Formula; Symmetry; Theory; Density of electronic states g(E) within roughly 0.4 eV on either side of the Fermi level [states/eV per atom]
ordered Ba0.5Sr0.5Cd; R3m; DFT-HSE06; 0.779